Computed values

Formula, Space group, Case, Method, Remark, Result, expt.
gas-phase ion-pair formation e⁻ + Sb(OMe) → Sb⁻ + OCH3⁺ (rearranged) + e⁻, -, -, r2SCAN-D4//ωB97X-D3(BJ), not checked against measurements, 0 K thermochemical limit for the reaction 8.75 eV, -
bare NiAl(110) surface, -, "Al atom (bonded to 3 N, and to Ni of the surface) of intact adsorbed Al(NMe2)3, coverage 1.08 per nm²", r2SCAN ΔSCF on r2SCAN+rVV10 geometries, "its lab check passed, but had no case like this", Al 2p3/2 core-level shift with respect to the substrate line 0.50 eV; initial-state part of BE(Al 2p3/2) − BE(substrate Al 2p3/2) -0.07 eV; final-state (screening) contribution to the Al 2p3/2 binding energy shift from the substrate line 0.57 eV, -
Co(0001) with a terrace Cl coverage of 1.2 nm⁻², -, "etch step *Co + *Cl → CoCl(g) (the Co is an adatom, and takes Cl from the terrace), 0.84 nm² cell", r2SCAN+rVV10, not checked against measurements, "activation energy 0.28 eV; activation energy of the reverse reaction, measured from the adsorbed products 0.13 eV", -
"P-substituted 2H-WSe2 (P63/mmc, 1.56% of Se replaced, N_P = 5.0×10²⁰ cm⁻³)", -, "bulk layered crystal, periodic array of neutral dopants, at the undoped r2SCAN+rVV10 lattice, no spin-orbit coupling", TASK on r2SCAN+rVV10 geometries, not checked against measurements, energy of the conduction valley at 0.25 of the way from K to H relative to the band edge (undoped host) 0.096 eV; change on doping in the energy of the conduction valley at 0.25 of the way from K to H relative to the band edge -0.014 eV; depth of the valence valley at K below the valence band edge (undoped host) 0.222 eV; change on doping in the depth of the valence valley at K below the valence band edge 0.029 eV, -
Ge3≡Ge• dangling bond near the SiO2/Ge(001) interface, -, "1.1 Å into the Ge from interface 2, total charge 0, reaction: Ge• + H2 → Ge-H + H", r2SCAN+rVV10, one path at one site in one model; not checked against measurements, initial-state energy relative to the isolated neutral dangling bond and gas-phase H2 -0.12 eV; reaction energy ΔE_r with non-interacting reactants and non-interacting products 1.53 eV, -
fcc Cu(111) / ≈10 Å melt-quenched a-Ta2ON / fcc Cu(111), -, "the lowest in energy of 3 small samples, listed from the bottom up, close-packed rows parallel, the two leads twinned", r2SCAN, a learned potential made the glass, "bottom Cu net Bader charge per unit interface area -2.8 e/nm²; total Bader net charge of the Ta2ON divided by cross-sectional area 7.1 e/nm²; σ_Bader(Cu, top) -4.2 e/nm²", -
the reaction Mo(PhEt)2(g) + 16 H2O2(g) → Mo(s) + 16 CO2(g) + 26 H2(g), -, PhEt: ethylbenzene, optB88-vdW//rev-vdW-DF2, "this method missed its lab check, putting depositions too far uphill", "electronic reaction energy ΔE_r -40.64 eV; reaction free energy ΔG(T = 200 °C, p_i = 1 bar for each gas) -59.69 eV; reaction free energy ΔG(T = 300 °C, p_i = 1 bar for each gas) -62.64 eV; reaction free energy ΔG(T = 400 °C, p_i = 1 bar for each gas) -65.62 eV", -
amorphous In-Ga-Zn oxide (In:Ga:Zn = 4:2:3), -, "O atom (bonded to 1 In and 2 Ga; 2.84 Å from the defect) at interstitial H (charge -1; as H on metal; nearest metals Zn at 1.7 Å, In at 2.0 Å, Ga at 2.5 Å, Zn at 3.0 Å and In at 3.1 Å)", HSE06 on r2SCAN geometries, such values missed their lab check; a learned potential made the glass; usually not the lowest form at this charge; includes a lasting rearrangement of the glass, ¹⁷O QCC (C_Q) 5.24 MHz, -
alpha-quartz SiO2, P3_221, "Au substitutional on Si (Au(Si)), charge 0, spin 1/2, about C1 symmetry, nucleus: Si with 4 O at 1.60 to 1.65 Å, 1.65 Å from the atom with the most spin", r2SCAN on HSE06 geometries, -, net spin within the atom's Voronoi cell -0.003 electrons, -
loss of neutral CO from Ru(CO)3(N2)⁻ to form Ru(CO)2(N2)⁻ in the gas phase, -, -, ωB97M-V//ωB97X-D3(BJ), not checked against measurements, D(0 K) 1.63 eV, -
wurtzite ZnO, -, "Pt substitutional on Zn (Pt(Zn)), charge +1, spin 1/2, about Cs symmetry, nucleus: Zn with 4 O at 1.95 to 2.03 Å, 3.07 Å from the atom with the most spin", HSE06, "rough, as it's sensitive to the k-mesh; the isotropic part lacks core polarization", ⁶⁷Zn principal hyperfine coupling constant (smallest in magnitude) -4.87 MHz; intermediate-magnitude principal value of the ⁶⁷Zn hyperfine tensor -5.20 MHz; principal component of A(⁶⁷Zn) with the largest absolute value -5.51 MHz, -
amorphous InGaZnO4 (cooled at 3 K/ps), -, "In atom (bonded to 6 O; 3.84 Å from the defect) at interstitial H (charge +1; as a hydroxyl; nearest metals Zn at 2.4 Å, Zn at 2.4 Å, In at 2.6 Å, Zn at 2.7 Å and In at 2.9 Å)", HSE06 on r2SCAN geometries, "such values missed their lab check, which had only other elements; a learned potential made the glass", indium-115 quadrupolar coupling C_Q 260 MHz, -
hexagonal GaN, P6_3mc, "wurtzite structure, in shear on (11-20) along [0001], other stresses relaxed", r2SCAN, -, strain normal to the shear plane at 1.4% shear strain 0.0 %; strain normal to the shear plane at 3.5% shear strain -0.1 %; strain normal to the shear plane at 7% shear strain -0.2 %; strain normal to the shear plane at 10.5% shear strain -0.5 %; strain normal to the shear plane at 14% shear strain -0.9 %; strain normal to the shear plane at 17.5% shear strain -1.4 %, -
amorphous HfAl2O5, -, "reaction Al-O + NH3 → Al-NH2 + H-O of one molecule with one Al-O bond, at one 1.85 Å bond picked as typical, with the attacked Al bonded to 5 O, and the leaving O to 3 Al at angles of 100° and 131° to the bond", r2SCAN on r2SCAN+rVV10 geometries, "barely checked against measurements; a learned potential made the glass; other bonds change too; probably about 0.2 eV too low, to judge by coupled cluster on molecules; the search is unsure in glasses with a metal", TS energy (relative to the isolated molecule and bare glass) 2.89 eV, -
gas-phase dissociative electron attachment e⁻ + RhCp(CO)(PMe3) → RhCp(PMe3)⁻ + CO, -, -, B2GP-PLYP-D3(BJ)//ωB97X-D3(BJ), not checked against measurements, 0 K thermochemical limit for the reaction 2.00 eV, -
free pair of neutral fluorine and lutetium atoms, -, lowest electronic state found, scalar-relativistic r2SCAN, -, energy of the HOMO with the atoms 1.1 Å apart -3.72 eV; energy of the HOMO with the atoms 1.2 Å apart -3.84 eV; energy of the HOMO with the atoms 1.3 Å apart -3.92 eV; energy of the HOMO with the atoms 1.4 Å apart -4.01 eV; energy of the HOMO with the atoms 1.5 Å apart -4.13 eV; energy of the HOMO with the atoms 1.6 Å apart -4.25 eV, -
Sb adatom on a free-standing 1H-MoSe2 monolayer containing a single top-layer Se vacancy, -, "where it lands from above, in a periodic sheet of 80 atoms", r2SCAN+rVV10, -, HOMO energy relative to the vacuum level on the atom's side -5.50 eV; lowest unoccupied level relative to vacuum on the atom side -5.26 eV, -
interstitial O2 in a-InGaZnO with In:Ga:Zn = 5:1:3, -, "at a site beside a void where it rests at charge 0 as a triplet O2 molecule, with O bonded to no metal, and O bonded to no metal, Fermi level at the conduction band minimum, against O2 gas", DD-PBE0, "a learned potential made the glass; not checked against measurements, and a related check on crystals missed; without dispersion; one site in one model", energy of formation for charge state 0 0.82 eV; energy of formation for charge state -1 0.09 eV, -
gaseous Zr(NEt2)4⁺, -, "doublet, cation of: tetrakis(diethylamido)zirconium", ωB97X-D3(BJ), -, shortest Zr–N bond length (central atom to ligand) 2.002 Å; longest center-to-ligand Zr–N distance 2.302 Å; smallest N–Zr–N bond angle 101 deg; maximum N-Zr-N angle 115 deg, -
the gas-phase dissociation HfF3(NMe2) → HfF3 + NMe2, -, -, r2SCAN-D4//ωB97X-D3(BJ), not checked against measurements, BDE at 0 K 3.90 eV, -
tetragonal (P42/nmc) Hf0.5Zr0.5O2 with Sc on 6.25% of the cation sites and Ta on 6.25% of the cation sites, -, "stress-free, one quasi-random Hf14Zr14Sc2Ta2O64 cell", HSE06, not checked against measurements, pseudocubic short-axis length 5.060 Å; intermediate-length cell edge in the pseudocubic setting 5.062 Å; largest of the three pseudocubic cell lengths 5.195 Å, -
uncovered (111) face of copper, -, "Sn atom (in Br2Sn; bonded to 2 Br, and to 3 Cu of the surface) of reacted SnBr4 (split into Br2Sn (on Cu) and 2 × Br (on Cu)), coverage 1.14 per nm²", PBEsol ΔSCF on r2SCAN+rVV10 geometries, not checked against measurements; other products may be lower, "tin 3d5/2 core-electron binding energy shift (ΔCEBE) from Sn bonded to 4 Br in gaseous SnBr4, after addition of the work function of the surface without adsorbate -3.65 eV", -
aqueous-phase Si–O bond scission in the SiO2 model cluster Si(OSiH3)2F-OSiH3 by H2O with the assistance of F⁻, -, "3 further explicit waters, etchant at 1 mol/L, associative path", ωB97M-V/SMD//B3LYP-D4, this method missed its lab check, ΔE_el(separated reactants → product complex) -45.0 kJ mol⁻¹, -
Mg in place of one W atom 5.1 Å below the Si-terminated tetragonal WSi2(112) surface, -, -, rev-vdW-DF2, -, Mg height above the topmost atoms of the clean surface -5.07 Å; shift of Mg from its lattice site 0.04 Å; r(Mg–nearest Si) 2.65 Å; r(Mg–nearest W) 3.18 Å; atoms-in-molecules (AIM) charge of magnesium 1.54 e; maximum displacement of the host atoms 0.13 Å, -
gaseous SiCl3(OtBu)⁻, -, "doublet, anion of: (tert-butoxy)trichlorosilane", ωB97X-D3(BJ), -, shortest Si–Cl bond length (central atom to ligand) 2.106 Å; longest center-to-ligand Si–Cl distance 2.294 Å; d(Si–O) 1.654 Å; smallest Cl–Si–Cl bond angle 98 deg; maximum Cl-Si-Cl angle 154 deg; smallest Cl–Si–O bond angle 98 deg, -
diamond-cubic Ge, Fd-3m, Bi at a substitutional site (Bi(Ge)), DD-RSH-CAM + a hydrogenic model with r2SCAN's band mass, "an unsure finite-size correction; spin-orbit coupling matters here, and is left out; too shallow, from the light mass at Γ; this method missed its lab check", (0/+1) defect level above the top of the valence band 0.71 eV; (0/+1) defect level below the bottom of the conduction band 0.00 eV, "Ge (Fd-3m): defect level below the conduction band 12 meV (for Bi, donor, ground state A1), defect level below the conduction band 13 meV (for Bi, donor)"
the gas-phase dissociative ionization e⁻ + GeF2I2 → GeFI2⁺ + F + 2 e⁻, -, -, PBE0-D3(BJ)//ωB97X-D3(BJ), not checked against measurements, 0 K thermochemical limit for the reaction 12.87 eV, -
reaction of Ru(acac)2* with O* to form Ru(CH3C(O)CHC(CH2)O)(acac)* and OH* on the Ru(10-11) surface, -, acac: acetylacetonate, RPBE//rev-vdW-DF2, this method puts whole depositions too far uphill, reaction energy with each species adsorbed separately 0.21 eV, -
m-ZrO2, -, "N substitutional on O next to a F substitutional on O (N(O)–F(O)), in its lowest form at each charge", HSEsol, "the supercell may bias an open shell's anisotropy; unreliable, as a carrier is only weakly bound; not checked against measurements", "∂E^f/∂ε_biax, (001) plane, tensile ε > 0, q = -1, E_F = VBM -76 meV/%; slope of defect formation energy vs. tensile strain, uniaxial stress along [100], charge -1, Fermi level at the valence band edge -89 meV/%", -
amorphous In-Ga-Zn-O (In:Ga:Zn = 1:3:6), -, "O atom (bonded to 1 In, 1 Ga and 1 Zn at 1.85 to 2.09 Å), defect-free, quenched sample 1", HSE06 on r2SCAN geometries, such values missed their lab check; a learned potential made the glass, ¹⁷O QCC (C_Q) 4.31 MHz, -
Y_Zr + V_O complex at the (100)-plane 180° domain wall in Pca2₁ orthorhombic ZrO2, -, "with the tetragonal pattern reversed and the polar layers in register, charge +1, defect at (0, 0, 0) and (0.25, -0.25, -0.25) of the non-polar parent's cell, 3-fold O site, one defect per 51 Å² of wall", r2SCAN on r2SCAN+rVV10 geometries, "not checked against measurements; uncorrected for its images' field, which can attract the wall", "defect energy offset between the two domains, magnitude 0.091 eV", -
4H-SiC, -, "N interstitial defect next to a P substitutional on Si (N(i)–P(Si)), 4H polytype, charge 0, Cs symmetry, local vibrational mode: the highest of 3, an asymmetric C-N-P stretch", RPBE at r2SCAN's lattice, -, harmonic frequency ω 1350 cm-1, -